Rb2VF2Cl4(110) slab in C2/m, 11.2 Å film
functional: HSEsol
magnetic moment: 0.11 μB/atom

Cd2STe in Pmn21
functional: DFT-HSE06
computed band gap: 1.20 eV

MgBe2Zn2S5 in R3m, Al_Zn center (site 2 of 2), 1 in 6
functional: DFT-HSE06
computed widest gap near the Fermi level: 3.601 eV
computed gap between filled and empty levels: 0.000 eV

NiAu5(100) slab in C2/m, 8.7 Å film
functional: DFT-PBEsol
computed band gap: 0.00 eV

La3PdGe3(010) slab in Imm2, 10.8 Å film
functional: DFT-HSE06
computed band gap: 0.00 eV

Ni6In2C in P4/mmm, V_Ni^× center (12-fold site), 36-atom cell, from the pure elements
functional: DFT-PBEsol
formation energy: 0.77 eV

Ta4V3Rh in P4/mmm, Fe_V center (site 3 of 3), 1 in 12
functional: mBEEF
density of states within about 0.4 eV of the Fermi level: 0.975 states/eV per atom

Y2ScAlN4 in I-4, neutral Al vacancy, 40-atom cell
functional: OFR2
net spin moment of the cell: 2.999 μB
largest spin moment on one atom: 0.397 μB

NaCl-type gallium monoarsenide
functional: DFT (LDA)
density of states within about 0.4 eV of the Fermi level: 0.478 states/eV per atom

PbFCl-type gadolinium oxide chloride(100) slab, 7.8 Å film
functional: DFT-PBEsol
magnetic moment: 2.33 μB/atom

CaScPt2Al(100) slab in I-4m2, 10.4 Å film
functional: DFT-PBEsol
surface energy: 1.24 J/m2

In2NP in P3m1, Si substituting for In (site 2 of 6), 1 in 18
functional: DFT-r2SCAN
lattice constant a: 3.832 Å
lattice constant c: 18.91 Å
mean distance from the doped site to its nearest neighbour: 1.743 Å
change in volume per atom: -1.474 %

Ag2Cu2In in R-3m
functional: DFT-r2SCAN
density of states within about 0.2 eV of the Fermi level: 0.273 states/eV per atom

CrB-type scandium monosilicide(100) slab in Cmcm, 7.9 Å film
functional: DFT-PBEsol
surface energy: 2.05 J/m2

CaRh2GaSi(100) slab in P4/nmm, 4.1 Å film
functional: DFT-PBEsol
computed band gap: 0.00 eV

B2 IrAl in Pm-3m, Ni_Ir center, 1 in 16
functional: DFT-r2SCAN
lattice constant a: 2.987 Å
mean distance from the doped site to its 8 nearest neighbours: 2.535 Å
change in volume per atom: -0.603 %

MgCuP(110) slab in F-43m, 6.1 Å film
functional: TASK
electron affinity: 2.74 eV

Y4Au3Al in Pmm2, Zn substituting for Au (site 1 of 3), 1 in 12
functional: DFT-HSE06
remark: doubtful: it includes the strain energy of another functional's geometry
substitution energy: 1.04 eV

Ga7P3AsSb3 in Cm, neutral Ga vacancy (site 7 of 7), 42-atom cell
functional: DFT (LDA)
computed gap between filled and empty levels: 0.000 eV

chalcopyrite silver selenogallate, Fe_Ga center, 25% Fe
functional: rMGGAC
net spin moment of the cell: 5 μB
largest spin moment on one atom: 3.816 μB

IrCoGa2 in P4/mmm, Rh_Co center, 1 in 8
functional: PBEsol+DMFT
largest lasting moment of a d shell in the paramagnet: 0.270 μB
largest instantaneous moment of a d shell: 1.379 μB

GdAl2Si2(11-20) slab in P-3m1, 8.3 Å film
functional: r2SCAN+SOC
remark: doubtful: it includes the strain energy of another functional's geometry
surface energy: 1.17 J/m2

Cu3AgAl3 in P1
functional: EAM (force field)
volume: 15.0 Å³/atom

NiCu4(110) slab in I4/m, 7.9 Å film
functional: r2SCAN+rVV10
surface energy: 2.32 J/m2